Simulation summary

| Formula | System | Functional | Remark | Result |
|---|---|---|---|---|
| reaction Mo((CH3)3CN)2(HN(CH3)2)(NH2)* → Mo((CH3)3CN)2(NH2)* + HN(CH3)2* on Mo/N-terminated β-Mo2N(001) | - | harmonic transition-state theory on r²SCAN+rVV10//rev-vdW-DF2 | the same calculation in rev-vdW-DF2 missed its lab check on barriers; the program warned about an electronic state; the barrier may be too low, as DFT didn't follow the whole path | log₁₀ of the forward rate constant kf (s⁻¹) at 200 °C 9.8; log₁₀ of the forward rate constant kf (s⁻¹) at 300 °C 10.2; log₁₀ of the forward rate constant kf (s⁻¹) at 400 °C 10.5; log10 of the backward rate constant in site⁻¹ s⁻¹ at 300 °C and unit coverages 4.3 |
| reaction Ir(C2H4)(Cp)* → Ir(C2H4)* + (Cp)* on Si-terminated IrSi(011) (axes b < a < c) | - | harmonic transition-state theory on rev-vdW-DF2 | this method missed its lab check on barriers | log₁₀ of the forward rate constant kf (s⁻¹) at 200 °C 9.3; log₁₀ of the forward rate constant kf (s⁻¹) at 300 °C 9.9; log₁₀ of the forward rate constant kf (s⁻¹) at 400 °C 10.3; log10 of the backward rate constant in site⁻¹ s⁻¹ at 300 °C and unit coverages 8.2 |
| reaction TiNF₂* + H* → TiNF* + HF* on the N/Ti-terminated TiN(100) surface | - | harmonic transition-state theory on optB88-vdW//rev-vdW-DF2 | the same calculation in rev-vdW-DF2 missed its lab check on barriers; freeing the products takes more than this barrier; a reactant or product has no intact minimum | base-10 logarithm of the per-site forward rate constant in s⁻¹ at 200 °C and unit coverages -11.5; base-10 logarithm of the per-site forward rate constant in s⁻¹ at 300 °C and unit coverages -7.1; base-10 logarithm of the per-site forward rate constant in s⁻¹ at 400 °C and unit coverages -4.0 |
| reaction Ti(CH3CH(CH3)O)3(CH3C(CH3)O)* → Ti(CH3CH(CH3)O)3* + CH3C(CH3)O* on Si-terminated C54-TiSi2(111) | - | harmonic transition-state theory on RPBE//rev-vdW-DF2 | - | log₁₀ of the forward rate constant kf (s⁻¹) at 200 °C 5.5; log₁₀ of the forward rate constant kf (s⁻¹) at 300 °C 6.9; log₁₀ of the forward rate constant kf (s⁻¹) at 400 °C 7.8; log10 of the backward rate constant in site⁻¹ s⁻¹ at 300 °C and unit coverages 0.7 |
| adsorbate reaction HBr* + O* ⟶ OH* + Br* on the (110) surface of molybdenum | - | harmonic transition-state theory on r²SCAN+rVV10//rev-vdW-DF2 | the same calculation in rev-vdW-DF2 missed its lab check on barriers | base-10 logarithm of the per-site forward rate constant in s⁻¹ at 200 °C and unit coverages 12.2; base-10 logarithm of the per-site forward rate constant in s⁻¹ at 300 °C and unit coverages 12.2; base-10 logarithm of the per-site forward rate constant in s⁻¹ at 400 °C and unit coverages 12.2; log10 of the backward rate constant in site⁻¹ s⁻¹ at 300 °C and unit coverages -0.2 |
| surface reaction CH₃NCH(ads) → CH₃NC(ads) + H(ads) on ScSi(010) with mixed Sc/Si termination (c < a < b) | - | harmonic transition-state theory on r²SCAN+rVV10//rev-vdW-DF2 | the same calculation in rev-vdW-DF2 missed its lab check on barriers | log₁₀ of the forward rate constant kf (s⁻¹) at 200 °C 5.0; log₁₀ of the forward rate constant kf (s⁻¹) at 300 °C 6.4; log₁₀ of the forward rate constant kf (s⁻¹) at 400 °C 7.4; log10 of the backward rate constant in site⁻¹ s⁻¹ at 300 °C and unit coverages 5.4 |
| dissociation of Ir(cyclo[C(CHCH₃)CHCHCHCH])(CHD)* into Ir(CHD)* and cyclo[C(CHCH₃)CHCHCHCH]* on the Ir(211) surface | chd: 1,3-cyclohexadiene | harmonic transition-state theory on RPBE//rev-vdW-DF2 | an earlier saddle may be higher; no saddle, and the path may rise further | log₁₀ of the forward rate constant kf (s⁻¹) at 200 °C 10.4; log₁₀ of the forward rate constant kf (s⁻¹) at 300 °C 10.8; log₁₀ of the forward rate constant kf (s⁻¹) at 400 °C 11.1; log10 of the backward rate constant in site⁻¹ s⁻¹ at 300 °C and unit coverages 4.7 |
| CHNH(ads) → CH(ads) + NH(ads) on NiSi(010) (Ni–Si termination, axis order b < a < c) | - | harmonic transition-state theory on r²SCAN+rVV10//rev-vdW-DF2 | the same calculation in rev-vdW-DF2 missed its lab check on barriers | log₁₀ of the forward rate constant kf (s⁻¹) at 200 °C -1.4; log₁₀ of the forward rate constant kf (s⁻¹) at 300 °C 1.1; log₁₀ of the forward rate constant kf (s⁻¹) at 400 °C 2.9; log10 of the backward rate constant in site⁻¹ s⁻¹ at 300 °C and unit coverages -6.1 |
| elementary step CH₃NCN* + * → CH₃N* + CN* on Si-terminated CoSi₂(111) | - | harmonic transition-state theory on rev-vdW-DF2 | this method missed its lab check on barriers | log₁₀ of the forward rate constant kf (s⁻¹) at 200 °C 3.6; log₁₀ of the forward rate constant kf (s⁻¹) at 300 °C 5.1; log₁₀ of the forward rate constant kf (s⁻¹) at 400 °C 6.2; log10 of the backward rate constant in site⁻¹ s⁻¹ at 300 °C and unit coverages 8.3 |
| scission of surface-bound COH into surface-bound OH and a carbon adatom on the Si/Ti termination of Ti₅Si₃(0001) | - | harmonic transition-state theory on rev-vdW-DF2 | this method missed its lab check on barriers; the program warned about an electronic state | log₁₀ of the forward rate constant kf (s⁻¹) at 200 °C 8.5; log₁₀ of the forward rate constant kf (s⁻¹) at 300 °C 9.3; log₁₀ of the forward rate constant kf (s⁻¹) at 400 °C 9.9; log10 of the backward rate constant in site⁻¹ s⁻¹ at 300 °C and unit coverages -11.8 |
| NH₃* + Cl* → NH₂* + HCl* on Si-terminated NiSi₂(111) | - | harmonic transition-state theory on optB88-vdW//rev-vdW-DF2 | the same calculation in rev-vdW-DF2 missed its lab check on barriers; a lower minimum lies just before the saddle | base-10 logarithm of the per-site forward rate constant in s⁻¹ at 200 °C and unit coverages 4.7; base-10 logarithm of the per-site forward rate constant in s⁻¹ at 300 °C and unit coverages 6.6; base-10 logarithm of the per-site forward rate constant in s⁻¹ at 400 °C and unit coverages 7.9 |
| the reaction H2* + Cl* → HCl* + H* on Si-terminated MnP-type RhSi(011) (axes b < a < c) | - | harmonic transition-state theory on optB88-vdW//rev-vdW-DF2 | the same calculation in rev-vdW-DF2 missed its lab check on barriers | base-10 logarithm of the per-site forward rate constant in s⁻¹ at 200 °C and unit coverages -1.3; base-10 logarithm of the per-site forward rate constant in s⁻¹ at 300 °C and unit coverages 0.6; base-10 logarithm of the per-site forward rate constant in s⁻¹ at 400 °C and unit coverages 1.9; log10 of the backward rate constant in site⁻¹ s⁻¹ at 300 °C and unit coverages 9.8 |
| *SiH₂N(CH₃)₂ → *SiHN(CH₃)₂ + *H on Mo₃Si(110) (Si-terminated) | - | harmonic transition-state theory on r²SCAN+rVV10//rev-vdW-DF2 | the same calculation in rev-vdW-DF2 missed its lab check on barriers | log₁₀ of the forward rate constant kf (s⁻¹) at 200 °C 9.0; log₁₀ of the forward rate constant kf (s⁻¹) at 300 °C 9.8; log₁₀ of the forward rate constant kf (s⁻¹) at 400 °C 10.3 |
| splitting of RuO(CH₃)F₃* into co-products RuOF₃* and CH₃* on the (0001) face of ruthenium | - | harmonic transition-state theory on rev-vdW-DF2 | this method missed its lab check on barriers; further bonds break past the saddle | log₁₀ of the forward rate constant kf (s⁻¹) at 200 °C 8.3; log₁₀ of the forward rate constant kf (s⁻¹) at 300 °C 9.3; log₁₀ of the forward rate constant kf (s⁻¹) at 400 °C 10.0; log10 of the backward rate constant in site⁻¹ s⁻¹ at 300 °C and unit coverages 4.6 |
| Al(C₂H₅)₃* + NiCl₂* -> Al(C₂H₅)₃Cl* + NiCl* on Al/Ni-terminated NiAl (110) | - | harmonic transition-state theory on rev-vdW-DF2 | this method missed its lab check on barriers; the saddle is only one stage's, and another may be higher; DFT didn't follow the whole path | base-10 logarithm of the per-site forward rate constant in s⁻¹ at 200 °C and unit coverages 4.7; base-10 logarithm of the per-site forward rate constant in s⁻¹ at 300 °C and unit coverages 6.4; base-10 logarithm of the per-site forward rate constant in s⁻¹ at 400 °C and unit coverages 7.6; log10 of the backward rate constant in site⁻¹ s⁻¹ at 300 °C and unit coverages 9.2 |
| the reaction Zn(acac)* → Zn* + acac* on Co(0001) | acac: acetylacetonate | harmonic transition-state theory on RPBE//rev-vdW-DF2 | the saddle is mainly another motion than the bond's breaking | log₁₀ of the forward rate constant kf (s⁻¹) at 200 °C -3.4; log₁₀ of the forward rate constant kf (s⁻¹) at 300 °C -0.8; log₁₀ of the forward rate constant kf (s⁻¹) at 400 °C 1.0; log10 of the backward rate constant in site⁻¹ s⁻¹ at 300 °C and unit coverages 8.8 |
| step from cyclo[CCH(O)CHCHCHCH]* and O* (initial state) to cyclo[CCCH(O)CHCHCH]* and OH* (final state) on the Rh(211) facet | - | harmonic transition-state theory on r²SCAN+rVV10//rev-vdW-DF2 | the same calculation in rev-vdW-DF2 missed its lab check on barriers; the slab's lower magnetic state isn't used | base-10 logarithm of the per-site forward rate constant in s⁻¹ at 200 °C and unit coverages 1.4; base-10 logarithm of the per-site forward rate constant in s⁻¹ at 300 °C and unit coverages 3.5; base-10 logarithm of the per-site forward rate constant in s⁻¹ at 400 °C and unit coverages 5.0; log10 of the backward rate constant in site⁻¹ s⁻¹ at 300 °C and unit coverages 0.5 |
| the reaction AlCl* → Al* + Cl* on Al/Ir-terminated IrAl(110) | - | harmonic transition-state theory on rev-vdW-DF2 | this method missed its lab check on barriers | log₁₀ of the forward rate constant kf (s⁻¹) at 200 °C 0.3; log₁₀ of the forward rate constant kf (s⁻¹) at 300 °C 2.4; log₁₀ of the forward rate constant kf (s⁻¹) at 400 °C 3.9; log10 of the backward rate constant in site⁻¹ s⁻¹ at 300 °C and unit coverages 11.5; log10 of the reactive sticking coefficient at 300 °C 0.0 |
| the reaction AlH(CH3)2Cl* → Al(CH3)2Cl* + H* on Al-terminated γ-TiAl(110) | - | harmonic transition-state theory on rev-vdW-DF2 | this method missed its lab check on barriers; a bond is so stretched that an adsorbate may be little more than its pieces; the saddle has no imaginary mode on a rigid slab | log₁₀ of the forward rate constant kf (s⁻¹) at 200 °C 12.1; log₁₀ of the forward rate constant kf (s⁻¹) at 300 °C 12.1; log₁₀ of the forward rate constant kf (s⁻¹) at 400 °C 12.2 |
| NH₃* + F* → NH₂* + HF* on Al-terminated Al₃Ta(110) | - | harmonic transition-state theory on rev-vdW-DF2 | this method missed its lab check on barriers; a lower minimum lies just before the saddle | base-10 logarithm of the per-site forward rate constant in s⁻¹ at 200 °C and unit coverages -1.9; base-10 logarithm of the per-site forward rate constant in s⁻¹ at 300 °C and unit coverages 0.6; base-10 logarithm of the per-site forward rate constant in s⁻¹ at 400 °C and unit coverages 2.4 |
| reaction iPr-dad* → CH3CH(CH3)NCHCHNC(CH3)CH3* + H* on Al/Co-terminated CoAl(110) | iPr-dad: 1,4-diisopropyl-1,4-diazabutadiene | harmonic transition-state theory on rev-vdW-DF2 | this method missed its lab check on barriers | log₁₀ of the forward rate constant kf (s⁻¹) at 200 °C 7.2; log₁₀ of the forward rate constant kf (s⁻¹) at 300 °C 8.1; log₁₀ of the forward rate constant kf (s⁻¹) at 400 °C 8.8; log10 of the backward rate constant in site⁻¹ s⁻¹ at 300 °C and unit coverages 5.7; log10 of the reactive sticking coefficient at 300 °C 0.0 |
| the reaction Cu(hfac)* → Cu* + hfac* on Al-terminated θ-CuAl2(001) | hfac: hexafluoroacetylacetonate | harmonic transition-state theory on rev-vdW-DF2 | this method missed its lab check on barriers; the surface itself rearranges; an earlier saddle may be higher | log₁₀ of the forward rate constant kf (s⁻¹) at 200 °C 8.9; log₁₀ of the forward rate constant kf (s⁻¹) at 300 °C 9.4; log₁₀ of the forward rate constant kf (s⁻¹) at 400 °C 9.8; log10 of the backward rate constant in site⁻¹ s⁻¹ at 300 °C and unit coverages 7.6 |
| cleavage of C₂H₄* into 2 CH₂* on Si-terminated MoSi₂(112) in its tetragonal phase | - | harmonic transition-state theory on optB88-vdW//rev-vdW-DF2 | the same calculation in rev-vdW-DF2 missed its lab check on barriers | log₁₀ of the forward rate constant kf (s⁻¹) at 200 °C -3.4; log₁₀ of the forward rate constant kf (s⁻¹) at 300 °C -0.5; log₁₀ of the forward rate constant kf (s⁻¹) at 400 °C 1.6; log10 of the backward rate constant in site⁻¹ s⁻¹ at 300 °C and unit coverages 0.4; log10 of the reactive sticking coefficient at 300 °C -6.7 |
| the reaction CHCHCC* → CHCHC* + C* on Al-terminated Al3Ti(110) | - | harmonic transition-state theory on optB88-vdW//rev-vdW-DF2 | the same calculation in rev-vdW-DF2 missed its lab check on barriers | log₁₀ of the forward rate constant kf (s⁻¹) at 200 °C -0.6; log₁₀ of the forward rate constant kf (s⁻¹) at 300 °C 1.7; log₁₀ of the forward rate constant kf (s⁻¹) at 400 °C 3.4; log10 of the backward rate constant in site⁻¹ s⁻¹ at 300 °C and unit coverages 5.3 |
| the reaction cyclo[C(CH2CH3)(SiCl2)CHCHCHCH]* → (EtCp)* + SiCl2* on Ru/Si-terminated CsCl-type RuSi(110) | - | harmonic transition-state theory on optB88-vdW//rev-vdW-DF2 | the same calculation in rev-vdW-DF2 missed its lab check on barriers | log₁₀ of the forward rate constant kf (s⁻¹) at 200 °C 3.4; log₁₀ of the forward rate constant kf (s⁻¹) at 300 °C 5.3; log₁₀ of the forward rate constant kf (s⁻¹) at 400 °C 6.6; log10 of the backward rate constant in site⁻¹ s⁻¹ at 300 °C and unit coverages 4.1 |
| CH₃CH(CH₂)CH₃* → CH₃C(CH₂)CH₃* + H* on Al/Sc-terminated Al₃Sc(111) | - | harmonic transition-state theory on rev-vdW-DF2 | this method missed its lab check on barriers | log₁₀ of the forward rate constant kf (s⁻¹) at 200 °C 7.8; log₁₀ of the forward rate constant kf (s⁻¹) at 300 °C 8.8; log₁₀ of the forward rate constant kf (s⁻¹) at 400 °C 9.5; log10 of the backward rate constant in site⁻¹ s⁻¹ at 300 °C and unit coverages 8.2 |
| the reaction CH2CHCH2* → CH2CHCH* + H* on Si-terminated PtSi(011) (axes b < a < c) | - | harmonic transition-state theory on r²SCAN+rVV10//rev-vdW-DF2 | the same calculation in rev-vdW-DF2 missed its lab check on barriers | log₁₀ of the forward rate constant kf (s⁻¹) at 200 °C 2.3; log₁₀ of the forward rate constant kf (s⁻¹) at 300 °C 4.2; log₁₀ of the forward rate constant kf (s⁻¹) at 400 °C 5.6; log10 of the backward rate constant in site⁻¹ s⁻¹ at 300 °C and unit coverages -1.3 |
| dissociation of TiCl₄* into TiCl₃* and Cl* on the Si-terminated TiSi(210) surface (lattice parameters b < c < a) | - | harmonic transition-state theory on r²SCAN+rVV10//rev-vdW-DF2 | the same calculation in rev-vdW-DF2 missed its lab check on barriers | log₁₀ of the forward rate constant kf (s⁻¹) at 200 °C 9.7; log₁₀ of the forward rate constant kf (s⁻¹) at 300 °C 10.2; log₁₀ of the forward rate constant kf (s⁻¹) at 400 °C 10.6; log10 of the backward rate constant in site⁻¹ s⁻¹ at 300 °C and unit coverages 8.2; log10 of the reactive sticking coefficient at 300 °C 0.0 |